First-principles data

| crystal | symmetry | system | experimental value | theory | remark | result |
|---|---|---|---|---|---|---|
| half-Heusler GeNiTi | F$\bar{4}$3m, cubic | +0.8% uniaxial strain along [111] | - | DFT (PBEsol) | - | calculated minimum direct band gap 1.309 eV |
| hexagonal CSnTi$_2$ | P6$_3$/mmc, hexagonal | on the lattice of Ti2CGe | - | DFT-LDA | - | DOS near E$_F$ (about ±0.2 eV) 0.401 states/eV per atom |
| tetragonal Pt$_4$Sb$_4$Zr$_3$ | I$\bar{4}$2m, tetragonal | - | - | DFT (PBEsol) | - | formation enthalpy -0.89 eV per atom |
| monoclinic IrPt$_2$Si$_4$ | C2/m, monoclinic | - | - | SOGGA | doubtful: it includes the strain energy of another functional's geometry | formation enthalpy -0.64 eV per atom |
| trigonal PtS$_8$Sn$_2$V | P$\bar{3}$m1, trigonal | spins ferromagnetic | - | r2SCAN+rVV10 | - | volume per atom 20.7 Å^3/atom |
| C6H14F2N2O10Sn2 | P-1 | at 3 GPa | - | rev-vdW-DF2 | - | directionally averaged hole effective mass (harmonic mean) 2.082 m_0 |
| orthorhombic BNi$_2$Pd | Cmcm, orthorhombic | +0.5% biaxial strain in the (001) plane | - | DFT (PBEsol) | - | optical reflectivity at a wavelength of 589 nm 63.94 %; refractive index at a wavelength of 589 nm 2.158; imaginary part of the refractive index at 589 nm 3.736; refractive index at a wavelength of 193 nm 1.530; imaginary part of the refractive index at 193 nm 1.780 |
| tetragonal CuFe$_2$Zr$_3$ | P4/mmm, tetragonal | - | - | DFT (PBEsol) | - | volume per atom 15.8 Å^3/atom |
| trigonal NbSSe$_5$Ti$_2$ | P3m1, trigonal | +3% biaxial strain in the (0001) plane | - | r2SCAN+rVV10 | - | DOS near E$_F$ (about ±0.2 eV) 0.461 states/eV per atom; elastic strain energy 17.06 meV/atom; mean biaxial stress (tension positive) 4.187 GPa |
| HfTiVTa2C5 | Pm | +0.8% biaxial strain in the (001) plane | - | MACE-MPA-0 (machine-learned potential) | - | volume per atom 11.0 Å^3/atom |
| Ag2PbS3 | Cmc21 | - | - | DFT (r2SCAN) | - | formation enthalpy -0.16 eV per atom |
| hexagonal Co$_5$Y | P6/mmm, hexagonal | - | saturation moment per atom = 1.35 μB | AM05 | - | magnetic moment 1.18 μ_B/atom |